Crystal; Space group; Functional; Remark; Energy of formation [eV/atom]
Cu4SnSb10; R3m, no. 160; DFT-PBEsol; -; 0.24
Cd4SnTe5; I4/mmm, no. 139; r²SCAN+SOC; doubtful: it includes the strain energy of another functional's geometry; -0.37
Nb3Ta; Fm-3m; PET-MAD-S 1.6 (machine-learned potential); -; 0.00
SnSi3Ge6; Cm, no. 8; WC; doubtful: it includes the strain energy of another functional's geometry; 0.04
strontium aluminosilicate (SrAl2Si2O8); P-3, no. 147; MS2; doubtful: it includes the strain energy of another functional's geometry; -3.17
K3NbSeTe3; R3m, no. 160; AM05; -; -0.89
PdAgO2; P63/mmc, no. 194; DFT-PBEsol; -; -0.29
SrZn2Ga; R-3m; PET-OMAD-S (machine-learned potential); -; -0.24
YPO2S; P3m1, no. 156; DFT-r2SCAN; -; -1.88
W3Te5Se; Cm, no. 8; r²SCAN+rVV10; -; -0.16
In2Al5Sb7; I-4m2, no. 119; DFT-PBEsol; -; -0.10
InGa5P4As2; P3m1, no. 156; DFT-PBEsol; -; -0.32
Ti4AsSiN2; P-6m2, no. 187; DFT-PBEsol; -; -1.38
CuAg; P-6m2, no. 187; DFT (LDA); -; 0.14
TiZnSi; Cmcm, no. 63; r²SCAN+SOC; -; -0.35
InGaV2As4; Amm2; DFT-r2SCAN; -; -0.24